First-principles data

Sr2CaZn3 (space group P4/mmm) was studied in revTPSS, where its DOS within ~0.2 eV of E_F equals 0.675 states/eV per atom. Co₃Zn (space group P6̄m2, No. 187) was studied in r2SCAN+rVV10, where its DOS within ~0.2 eV of E_F equals 0.818 states/eV per atom, its mean Fermi velocity ⟨v_F⟩ equals 2.847 10⁵ m/s, its spin polarisation near the Fermi level equals -65.06 % and its maximum spin magnetic moment on a single atom equals 1.909 μ_B.